Calculated properties

Task: estimate the rev-vdW-DF2 result for Cp/Ti5Si3(0001) (Si/Ti-terminated) (surface cell area 1.44 nm²) (remark: not checked against measurements; the program warned about an electronic state).
Answer: ΔE_f per adsorbate at 0.7 nm^-2 vs. CH4(g) and H2(g), mean 3.71 eV and ΔE_f per adsorbate at 1.4 nm^-2 vs. CH4(g) and H2(g), mean 3.73 eV